ilmenite-type MgGeO3 (R-3, #148)
functional: LDA
mass density: 5.083 g/cc
mean NN distance: 1.883 Å
lattice constant a: 4.912 Å
lattice parameter c: 13.60 Å
mean Ge-site bond distance (CN = 6): 1.897 Å
experiment: density 4.97 g/cm³ (ilmenite), a = 4.936, c = 13.76 Å (ilmenite, high-pressure form)